First-principles data

With PBEsol, we obtain for MnSi₂P₄ (Cm, no. 8) a largest atomic moment of 0.83 μB, a magnetisation of 0.10 T, a size of the spin polarisation at Fermi level of 59 % and a lead of parallel spins over the best other order of 27 meV per magnetic atom. Calculations on BiSbF (P-1, no. 2) with r²SCAN+rVV10 (remark: the magnetic order is undecided) yield a largest atomic moment of 0.05 μB, a magnetisation of 0.01 T and a size of the spin polarisation at Fermi level of 13 %. Calculations on BaCu₄O₅ (C2/m, no. 12) with r2SCAN yield a largest atomic moment of 0.59 μB and a magnetisation of 0.02 T. With r²SCAN+U, we obtain for NiVF₄ (Cmmm, no. 65) a largest atomic moment of 2.26 μB, a magnetisation of 0.16 T and a lead of parallel spins over the best other order of -30 meV per magnetic atom. With r²SCANh, we obtain for SrCa₂LaMnFeNb₂O₁₂ (Cc, no. 9) a largest atomic moment of 4.08 μB, a magnetisation of 0.00 T and a lead of parallel spins over the best other order of -119 meV per magnetic atom. With r2SCAN, we obtain for ScMgNi₅ (P3m1, no. 156) (remark: the magnetic order is undecided) a largest atomic moment of 0.50 μB, a magnetisation of 0.15 T, a size of the spin polarisation at Fermi level of 28 % and a lead of parallel spins over the best other order of -1 meV per magnetic atom. With HSEsol, we obtain for CuMgMnGaO₄ (I-4, no. 82) (remark: the magnetic order is undecided) a largest atomic moment of 4.02 μB, a magnetisation of 0.61 T and a lead of parallel spins over the best other order of -1 meV per magnetic atom. Calculations on Tb₃FeCr₂Te₄ (P4mm, no. 99) with r2SCAN (remark: 4f moments left out; the magnetic order is undecided) yield a largest atomic moment of 3.54 μB, a magnetisation of 0.12 T and a size of the spin polarisation at Fermi level of 5 %. Calculations on FeCrTe₅ (P2₁/c, no. 14) with r²SCAN+rVV10 yield a largest atomic moment of 3.24 μB and a lead of parallel spins over the best other order of -46 meV per magnetic atom. Calculations on La₃ScGe₃ (Cc, no. 9) with r2SCAN (remark: the magnetic order is undecided) yield a largest atomic moment of 0.13 μB, a magnetisation of 0.02 T and a size of the spin polarisation at Fermi level of 28 %. Calculations on K₂BaGd₂O₅ (R3m, no. 160) with r2SCAN yield a largest atomic moment of 6.87 μB, a magnetisation of 0.00 T and a lead of parallel spins over the best other order of -4 meV per magnetic atom. Calculations on ZnV₃O₇ (Pnma, no. 62) with r²SCAN+U yield a largest atomic moment of 0.73 μB, a magnetisation of 0.26 T and a lead of parallel spins over the best other order of 1 meV per magnetic atom.